At the r²SCAN+rVV10 level, the reaction Zn-O + NH3 → Zn-NH2 + H-O of one molecule with one Zn-O bond in amorphous ZnSnO3 (at one 1.96 Å bond picked for a low product, with the attacked Zn bonded to 4 O, and the leaving O to 3 Zn and 1 Sn at angles of 98°, 109° and 148° to the bond) (remark: not checked against measurements; a learned potential made the glass; other bonds change too; the search is unsure in glasses with a metal; includes a lasting rearrangement of the glass) shows a reactant complex energy with respect to the isolated molecule and the empty glass of 0.51 eV.

According to r²SCAN-D4/SMD//B3LYP-D4, Sc–N bond cleavage in Sc(OH)₂(H₂O)-NHSc(OH)₂(H₂O) (a cluster model of ScN) by HCl in aqueous solution (pathway with the new ligand coordinating to the metal first, 3 additional explicit waters, preformed etchant complex at 1 mol/L) (remark: this method missed its lab check; the metal has fewer neighbors than in many solids, so may react far more easily than its film; the metal may hold too few waters; ωB97M-V's barriers on metals are below measured ones; forms with a further bridge, which can be much lower, were left out) has a log10(k_Eyring/s⁻¹) per bond at 25 °C with 1 mol/L pre-associated etchant of 4.2.

At the DFT (PBEsol) level, a single Ta atom adsorbed at an A-type, square-microfaceted step of Ti(0001) (remark: the same calculation in r2SCAN+rVV10 missed its lab check on metal adatoms; one such structure, met by chance) shows an E_ads relative to the isolated atom, incorporated or surface-restructured configuration of -8.097 eV.

At the DFT (r2SCAN) level, vacancy-assisted Sb migration in Al in Fm3̄m, #225 (Al-site substitutional–vacancy pair, vacancy also on the Al site) shows a local magnetic moment on Sb in the transition state of 0 μ_B, a relaxation volume at the saddle point of 11.1 Å^3 and a minimum Sb-Al distance at the transition state of 2.83 Å.